1. α-IrNa$_2$O$_3$, neutral sodium monovacancy (site 3 of 3), calculated in a cell of 36 atoms: DFT-r2SCAN electronic DOS in a window of about ±0.4 eV centered on the Fermi energy 0.330 states/eV per atom, spin polarization around the Fermi energy -59.74 %, total magnetization of the cell 6.999 μB, largest local magnetic moment (spin contribution) 0.530 μB
2. rhombohedral MoWTiC$_2$ [R3m, no. 160], neutral carbon monovacancy (next to 3 Mo and 3 W), calculated in a cell of 35 atoms: DFT-r2SCAN electronic DOS in a window of about ±0.4 eV centered on the Fermi energy 0.528 states/eV per atom
3. TaB [Cmcm]: DFT-PBEsol electronic DOS in a window of about ±0.4 eV centered on the Fermi energy 0.205 states/eV per atom
4. tetragonal CuTi$_2$ [I4/mmm, no. 139], molybdenum-for-titanium substitution, substituted fraction x = 1/18: DFT-r2SCAN electronic DOS in a window of about ±0.4 eV centered on the Fermi energy 0.827 states/eV per atom
5. Ru2Pt [Immm], neutral Pt-on-Ru antisite, 27-atom cell: DFT-r2SCAN electronic DOS in a window of about ±0.4 eV centered on the Fermi energy 0.860 states/eV per atom
6. cubic Laves phase Zn$_2$Hf, neutral boron in an interstitial position, calculated in a cell of 24 atoms: optB88-vdW electronic DOS in a window of about ±0.4 eV centered on the Fermi energy 0.744 states/eV per atom
7. Sn2Si3C4Ge [Cm], neutral C-on-Si antisite (next to 4 C), 30-atom cell: optB88-vdW electronic DOS in a window of about ±0.4 eV centered on the Fermi energy 0.100 states/eV per atom
8. NiCu3Al4 [Pmmm]: DFT-PBEsol electronic DOS in a window of about ±0.4 eV centered on the Fermi energy 0.217 states/eV per atom